First-principles data

r²SCAN-D4//ωB97X-D3(BJ) predicts that the gas-phase conversion of CuI to Cu(SiCl3) via silylation by Si2Cl6 with release of SiCl3I (remark: not checked against measurements) has a ΔH_rxn at 298 K of 13.2 kJ/mol. CCSD(T)//ωB97X-D3(BJ) gives the vapor-phase conversion of Co(CH2CHCH2)(CO)2 into CoH(CH2CHCH2)(CH3)(CO)2 via CH4 oxidative addition (remark: the same calculation in ωB97M-V missed its lab check on transition metals' reaction enthalpies; a large T1 diagnostic; a species has a lower, rearranged form; the path may end in a higher isomer of the product) a ΔH_rxn at 298 K of 94.7 kJ/mol. PBE0-D3(BJ)//ωB97X-D3(BJ) gives the gas-phase protolysis Co(Me-amd)2 + HCOOH → Co(Me-amd)(HCOO) + HMe-amd (HMe-amd: N,N'-dimethylacetamidine, Me-amd: N,N'-dimethylacetamidinate) (remark: the same calculation in ωB97M-V missed its lab check on transition metals' reaction enthalpies) a ΔH_rxn at 298 K of -23.4 kJ/mol. CCSD(T)//ωB97X-D3(BJ) gives the reaction of PtHCl(CO)2 with H2 to form PtH2(CO)2 and HCl in the gas phase (remark: the same calculation in ωB97M-V missed its lab check on transition metals' reaction enthalpies) a ΔH_rxn at 298 K of 32.6 kJ/mol. PW6B95-D3(BJ)//ωB97X-D3(BJ) predicts that the reaction of HfFI3 with HF to form HfF2I2 and HI in the gas phase (remark: the same calculation in ωB97M-V missed its lab check on transition metals' reaction enthalpies) has a ΔH_rxn at 298 K of -34.1 kJ/mol. PW6B95-D3(BJ)//ωB97X-D3(BJ) gives gas-phase ligand exchange between ReCl5 and AlI3 to form ReCl4I and AlClI2 (remark: not checked against measurements; strong spin-orbit coupling is left out) a ΔH_rxn at 298 K of -27.3 kJ/mol. PBE0-D3(BJ)//ωB97X-D3(BJ) predicts that gas-phase ligand exchange between HfH2F2 and BH3 to form HfH3F and BH2F (remark: not checked against measurements) has a ΔH_rxn at 298 K of 90.8 kJ/mol. PBE0-D3(BJ)//ωB97X-D3(BJ) gives the gas-phase protolysis Nb(CH3O)F4 + CH3OH → Nb(CH3O)2F3 + HF (remark: the same calculation in ωB97M-V missed its lab check on transition metals' reaction enthalpies) a ΔH_rxn at 298 K of 13.9 kJ/mol. r²SCAN-D4//ωB97X-D3(BJ) predicts that the gas-phase oxidative addition MoHCp(CO)2 + N2H4 → MoH(NH2)2Cp(CO)2 (remark: the same calculation in ωB97M-V missed its lab check on transition metals' reaction enthalpies) has a ΔH_rxn at 298 K of -169.5 kJ/mol. PW6B95-D3(BJ)//ωB97X-D3(BJ) gives the gas-phase oxygen atom transfer (OAT) reaction of CoCl2 with N2O forming CoOCl2 and N2 (remark: the same calculation in ωB97M-V missed its lab check on transition metals' reaction enthalpies) a ΔH_rxn at 298 K of 44.4 kJ/mol. PBE0-D3(BJ)//ωB97X-D3(BJ) predicts that the reaction of WO(CH3O)Cl3 with CH3OH to form WO(CH3O)2Cl2 and HCl in the gas phase (remark: the same calculation in ωB97M-V missed its lab check on transition metals' reaction enthalpies) has a ΔH_rxn at 298 K of -23.7 kJ/mol. PW6B95-D3(BJ)//ωB97X-D3(BJ) gives the gas-phase protolysis Pt(CH3)3Cp + N2H4 → Pt(NH2NH)(CH3)3 + CpH (remark: the same calculation in ωB97M-V missed its lab check on transition metals' reaction enthalpies) a ΔH_rxn at 298 K of 138.2 kJ/mol.